Computed values

compound	system	method	result
reaction Ru(PhEt)(chd)* → Ru(cyclo[C(CHCH3)CHCHCHCHCH])(chd)* + H* on Ru(0001)	PhEt: ethylbenzene, chd: 1,3-cyclohexadiene	rev-vdW-DF2	C–H distance in the transition state, breaking bond 1.47 Å; magnitude of the TS imaginary frequency with the slab atoms held fixed 849 1/cm; transition-state net Bader charge of the adsorbate -0.19 e; ΔZPE‡ (forward) -0.14 eV
cyclo[CCH(O)CHCHCHCH₂]* + * → cyclo[CCH(O)CHCHCHCH]* + H* over Rh(211)	-	rev-vdW-DF2	C–H distance in the transition state, breaking bond 1.70 Å; magnitude of the TS imaginary frequency with the slab atoms held fixed 746 1/cm; transition-state net Bader charge of the adsorbate -0.76 e; ΔZPE‡ (forward) -0.20 eV
reaction Ir(cod)(Cp)* → Ir(cyclo[CCH2CH2CHCHCH2CH2CH])(Cp)* + H* on Ir(211)	cod: 1,5-cyclooctadiene	rev-vdW-DF2	C–H distance in the transition state, breaking bond 1.26 Å; magnitude of the TS imaginary frequency with the slab atoms held fixed 34 1/cm; transition-state net Bader charge of the adsorbate 0.52 e; ΔZPE‡ (forward) -0.11 eV
reaction Mo(PhEt)2* + O* → Mo(cyclo[C(CHCH3)CHCHCHCHCH])(PhEt)* + OH* on Mo(111)	PhEt: ethylbenzene	rev-vdW-DF2	C–H distance in the transition state, breaking bond 1.44 Å; d(H–O) at the transition state for the incipient bond 1.30 Å; magnitude of the TS imaginary frequency with the slab atoms held fixed 1456 1/cm; transition-state net Bader charge of the adsorbate -2.08 e; ΔZPE‡ (forward) -0.15 eV